DFT results

1. ordered Sc<sub>0.5</sub>In<sub>0.25</sub>Al<sub>0.25</sub>N in No. 99, (001) biaxial strain, ε = +2.25%: DFT-r2SCAN E<sub>strain</sub> 11.54 meV/atom, average of the two in-plane principal stresses (tension taken as positive) 7.251 GPa
2. MnCo<sub>2</sub>Zn<sub>4</sub> in No. 166: GAM calculated energy gap 0.00 eV